DFT results

According to rev-vdW-DF2, the band of the rock of CH3 bonded to Si (mixed with the antisymmetric Si-C stretch of CH3 bonded to Si; the 2nd highest in wavenumber of 3 such; 2 modes per cell) at the reacting site after the step SiMe3(NMe2) → SiMe3* + NMe2* on bare Si(100), with buckled dimers (p(2×2)) (1.2 nm² cell) (remark: not checked against measurements; the product may have lower forms) has an infrared intensity (per cell, field normal to the surface) of 1.4 km/mol.

According to rev-vdW-DF2, the band of the symmetric C-H stretch of CH3 bonded to C (2 modes per cell) at the reacting site after the step O-H* + Hf(MeCp)2Me(OMe) → O-Hf(MeCp)2(OMe)* + CH4 on low-cristobalite SiO2(101) (single-silanol coverage: 4.9 nm⁻²) (simulation cell of 1.6 nm²) (remark: not checked against measurements; the product may have lower forms) has an infrared intensity (per cell, field normal to the surface) of 3.1 km/mol.